Calculated properties

When the reaction O-H* + MoO2Cl2 → O-MoO2Cl* + HCl (first ligand exchange) on hydroxylated monoclinic HfO2(-111), with 2.3 terminal OH, 2.3 bridging OH and 2.3 H2O per nm² (1.31 nm² cell) is calculated with rev-vdW-DF2//r2SCAN+rVV10 (remark: r2SCAN+rVV10 missed its lab check on barriers; other bonds change too; the saddle covers only part of the step), the activation barrier (from the adsorbed state) is 0.65 eV, the transition-state energy (relative to the separated reactants) is -1.21 eV, the reverse barrier (from an intermediate) is 0.73 eV and the overall barrier (largest rise from any state to a later one, desorption included) is 0.83 eV.

We ran HSE06-D3(BJ)//r2SCAN+rVV10 on the reaction O-Sn(OMe)3* + H2O → O-Sn(OH)(OMe)2* + MeOH (co-reactant's ligand exchange; following O-H* + Sn(OMe)4 → O-Sn(OMe)3* + MeOH; the grafted Sn is bonded to one O and one OH of the surface) on α-cristobalite SiO2(101) with a single-silanol density of 4.9 nm⁻² (simulation cell of area 1.63 nm²) (remark: r2SCAN+rVV10 missed its lab check on barriers) and found that its activation barrier (from the adsorbed state) is 0.43 eV, its transition-state energy (relative to the separated reactants) is -0.44 eV, its reverse barrier (from the adsorbed products) is 0.36 eV and its overall barrier (largest rise from any state to a later one, desorption included) is 0.95 eV.

When the reaction SiH2CH3* → SiH(CH3)* + H* (decomposition of an adsorbed fragment; the group's H moves to a surface Ge atom that is two bonds from its site, and its Si atom bonds to a surface Ge atom that is two bonds from its site) at the two atoms of one dimer (Ge-SiH2CH3 and Ge-H) on Ge(001)-(2×1) with no spectator adsorbates around the reaction site (surface supercell of 2.56 nm²) is calculated with r2SCAN+rVV10 (remark: this method missed its lab check on barriers; may be too high, as neighbouring dimers tilt alike at a saddle), the activation barrier is 0.90 eV and the reverse barrier is 0.80 eV.